Computed values

V6GePb (No. 200), pressure: 6 GPa / PBEsol / cell volume per atom: 13.8 A^3/atom
VNi2Se6 (C2/m) / PBEsol+DMFT / largest long-lived d-shell local moment in the paramagnetic state: 1.276 μB / largest instantaneous d-shell magnetic moment: 2.101 μB / quasiparticle mass renormalization: 2.041
TiS2, atomically thin sheet, using the HfS2 cell parameters / rSCAN / calculated E_gap: 0.87 eV
PdSn3Bi3 (I4mm) / r²SCAN / cell volume per atom: 26.8 A^3/atom
NbAu6Zn (No. 123) / HSE06 / DOS within ~0.2 eV of EF: 0.318 states/eV per atom / stiffness matrix element C11: 134.6 GPa / stiffness matrix element C12: 140.9 GPa / stiffness matrix element C13: 124.3 GPa / stiffness matrix element C33: 249.8 GPa / stiffness matrix element C44: 43.52 GPa
C4H5N2O3P (P21/c) / AK13 (remark: doubtful) / hole effective mass (harmonic mean over directions): 3.405 m0
Zr2TiGe6 (No. 21) / r²SCAN / cell volume per atom: 17.4 A^3/atom
VMo3Au2 (P1) / PET-MAD-S 1.6 (machine-learned potential) / cell volume per atom: 16.0 A^3/atom